Computed values

Within HSE, Fe₁₂V₅O₂₆(PO₄) (C2, no. 5) is found to have a mean altermagnetic splitting in HSE06 of 0.051 eV.